Simulation summary

PbCo₂F₆ (space group #162) by AM05 -> largest local spin magnetic moment μ_spin 2.632 μB
Rb4CuSi2O7 (space group P-1) by PBEsol+SOC -> largest local spin magnetic moment μ_spin 0.522 μB, maximum magnitude of the site-projected orbital moment 0.041 μB
K₃TeH (space group #221), point defect Bi_{Te}, 1/8 substitution by LDA (remark: doubtful: differences from other cells or methods may come from unequal k-meshes, smearings or other settings) -> largest local spin magnetic moment μ_spin 0.426 μB
CuWO₃F₂ (space group #11) by PBEsol -> largest local spin magnetic moment μ_spin 0.679 μB
perovskite YTiO₃ by r2SCAN -> largest local spin magnetic moment μ_spin 0.713 μB; vs measured: ordered moment = 0.77 μB (powder, for Ti, low temperature, neutron diffraction)
delafossite ScCuO₂ (space group #166), point defect Bi_{Cu}, 1/7 substitution by WC (remark: doubtful: differences from other cells or methods may come from unequal k-meshes, smearings or other settings) -> largest local spin magnetic moment μ_spin 0.327 μB
Mg2CoBr6 (space group P-31m), sheet, 1 layer by HSE06 -> largest local spin magnetic moment μ_spin 2.661 μB
Ti₂Cl₃I₃ (space group #38) by HSE06+D3(BJ) -> largest local spin magnetic moment μ_spin 0.010 μB
RuCoPbO₆ (space group #149), (11-20)-oriented surface, 10.1 Å thick by r2SCAN (remark: doubtful) -> largest local spin magnetic moment μ_spin 1.914 μB
Rb₂VCl₃F (space group #71), (100)-oriented surface, 10.5 Å thick by HISS (remark: not the ground state) -> largest local spin magnetic moment μ_spin 2.438 μB
CsV₂S₂O (space group #123) by HSE12s -> largest local spin magnetic moment μ_spin 1.916 μB
KPO2H2 (space group C2/c), neutral H vacancy, 24-atom cell by HSE06 (remark: doubtful: the result may have an error that comes from the set-up or the analysis) -> largest local spin magnetic moment μ_spin 0.128 μB